Simulation summary

1. tetragonal ordered Hf0.25Zr0.75S2 (space group P-42m, #111), at p = 3 GPa: optB88-vdW calculated E_g (direct) 0.959 eV
2. tetragonal ordered Sr0.5Ca0.5HfO3 (space group P4/mmm, #123): DFT (r2SCAN) lattice parameter a 4.100 Å, cell parameter along the c axis 8.199 Å, crystal density 6.995 g/cm^3, average nearest-neighbor distance 2.214 Å
3. H3TeCCl3 (space group P21/c), +1% uniaxial strain along [010]: r2SCAN+D3(BJ) strain energy per atom 0.036 meV per atom, σ (uniaxial, tension positive) 0.070 GPa
4. tetragonal Sn2Al2FeMn (space group P-4m2, #115): PW91 calculated bandgap 0.00 eV